At the LDA (VWN) level, cubic Laves phase CaAl<sub>2</sub> shows a DOS near E<sub>F</sub> (about ±0.2 eV) of 0.486 states/eV per atom. According to r²SCAN, CdWN<sub>2</sub> (P6<sub>3</sub>mc) (lattice fixed to that of ZnWN<sub>2</sub>) has a DOS near E<sub>F</sub> (about ±0.2 eV) of 0.046 states/eV per atom. According to PBEsol, Y<sub>3</sub>AgZn<sub>3</sub>Si<sub>2</sub> (P-62m) has a DOS near E<sub>F</sub> (about ±0.2 eV) of 0.274 states/eV per atom, a shear modulus (VRH average) of 59.94 GPa, a Hill-averaged Young's modulus of 148.4 GPa, a c<sub>11</sub> of 152.9 GPa, a c<sub>12</sub> of 45.78 GPa and a c<sub>13</sub> of 73.50 GPa. At the r²SCAN level, NiAg3 (P4/mmm) shows a DOS near E<sub>F</sub> (about ±0.2 eV) of 0.571 states/eV per atom, a mean Fermi velocity ⟨v<sub>F</sub>⟩ of 4.897 10⁵ m/s, a directionally averaged bare plasma frequency of 5.896 eV, a basal-plane Drude plasma energy ħω_p of 5.880 eV, an ω<sub>p</sub> ∥ c of 5.929 eV and a direction-averaged ρλ of 9.745 10⁻¹⁶ Ω m². According to PBEsol, Cu<sub>3</sub>GeN (Pm-3m) has a DOS near E<sub>F</sub> (about ±0.2 eV) of 0.443 states/eV per atom, a shear modulus (VRH average) of 23.89 GPa, a Hill-averaged Young's modulus of 67.93 GPa, a c<sub>11</sub> of 191.7 GPa, a c<sub>12</sub> of 120.6 GPa and a c<sub>44</sub> of 18.21 GPa. At the LDA level, InGa<sub>2</sub>N<sub>2</sub>As (Imm2) (under biaxial strain of +1.5% in the (001) plane, other dimensions fixed) shows a DOS near E<sub>F</sub> (about ±0.2 eV) of 0.159 states/eV per atom, an elastic strain energy of 5.830 meV atom⁻¹ and an average in-plane stress (tensile positive) of 3.820 GPa. According to r2SCAN+rVV10, RuNi<sub>2</sub>Cu (P-6m2) has a DOS near E<sub>F</sub> (about ±0.2 eV) of 0.961 states/eV per atom and a mean Fermi velocity ⟨v<sub>F</sub>⟩ of 3.527 10⁵ m/s. At the r²SCAN level, Cu<sub>2</sub>Co<sub>2</sub>PtNi (P4/mmm) shows a DOS near E<sub>F</sub> (about ±0.2 eV) of 0.709 states/eV per atom, a spin polarization near E<sub>F</sub> of -50.87 % and a maximum site-projected spin moment of 2.046 μ_B. According to r²SCAN, HfPt<sub>2</sub>Ga (P6<sub>3</sub>/mmc) (biaxially strained by +1.5% in the (11-20) plane) has a DOS near E<sub>F</sub> (about ±0.2 eV) of 0.378 states/eV per atom, an elastic strain energy of 6.707 meV atom⁻¹ and an average in-plane stress (tensile positive) of 4.154 GPa. According to HSE06, β-WB (Cmcm) (+0.5% uniaxial strain along [001]) has a DOS near E<sub>F</sub> (about ±0.2 eV) of 0.318 states/eV per atom and a mean Fermi velocity ⟨v<sub>F</sub>⟩ of 7.705 10⁵ m/s. At the r²SCAN level, CaIrGa<sub>3</sub> (I4mm) (lattice fixed to that of CaIrSn<sub>3</sub>) (remark: doubtful: a control may not isolate what it is meant to, or may not be quite as described) shows a DOS near E<sub>F</sub> (about ±0.2 eV) of 0.470 states/eV per atom, a directionally averaged bare plasma frequency of 3.026 eV, a basal-plane Drude plasma energy ħω_p of 2.591 eV, an ω<sub>p</sub> ∥ c of 3.747 eV, a direction-averaged ρλ of 26.88 10⁻¹⁶ Ω m² and a basal-plane ρλ of 36.00 10⁻¹⁶ Ω m². At the HSE12s level, ZrCuAg2 (I-4m2) shows a DOS near E<sub>F</sub> (about ±0.2 eV) of 0.737 states/eV per atom and a mean Fermi velocity ⟨v<sub>F</sub>⟩ of 4.434 10⁵ m/s. According to r²SCAN, CaNbP2 (R-3m) has a DOS near E<sub>F</sub> (about ±0.2 eV) of 0.553 states/eV per atom, a mean Fermi velocity ⟨v<sub>F</sub>⟩ of 3.921 10⁵ m/s, a directionally averaged bare plasma frequency of 4.001 eV, a basal-plane Drude plasma energy ħω_p of 4.556 eV, an ω<sub>p</sub> ∥ c of 2.551 eV and a direction-averaged ρλ of 14.01 10⁻¹⁶ Ω m². According to HSE06, L12 TiIr3 (Pm-3m) has a DOS near E<sub>F</sub> (about ±0.2 eV) of 0.427 states/eV per atom and a mean Fermi velocity ⟨v<sub>F</sub>⟩ of 6.576 10⁵ m/s. According to HISS+SOC, AuZn5 (P-62m) has a DOS near E<sub>F</sub> (about ±0.2 eV) of 0.130 states/eV per atom. According to PBEsol, Y2Zn2Al4SiGe (Amm2) has a DOS near E<sub>F</sub> (about ±0.2 eV) of 0.481 states/eV per atom.